{"compound": "Ag3In(PO4)2", "space_group": "C2/m", "method": "r2SCAN shifted to the HSE06 gap", "onset of direct absorption at 1 per μm [eV]": 4.08, "calculated onset above band gap [eV]": 1.10, "onset of direct absorption at 10 per μm [eV]": 5.70, "direct absorption at 589 nm [per μm]": 0.00, "efficiency of an ideal solar cell 0.5 μm thick by direct absorption [%]": 0.3}